r²SCAN run on monoclinic europium(II) orthosilicate finished: mass density = 6.79 g/cm³, energy above the convex hull of competing phases = -53 meV/atom, energy of cohesion = 6.14 eV per atom; vs measured: density 6.67 g/cm³ (monoclinic, single crystal, 293 K)
r2SCAN, against HSE06's band edges run on Sc2Ti2O7 (C2/m), Cr on Ti's site finished: donor level below the CBM = 3.23 eV, acceptor CTL w.r.t. VBM = 3.85 eV, depth ΔE of the deepest defect level from the closer of Ec and Ev = 2.21 eV
r²SCAN run on trigonal ScInIrO6 (P321) finished: bulk modulus K = 168 GPa
r²SCAN run on cubic titanium(IV) carbonate (Ti(CO3)2) (Pa-3) finished: formation energy per atom = -1.98 eV per atom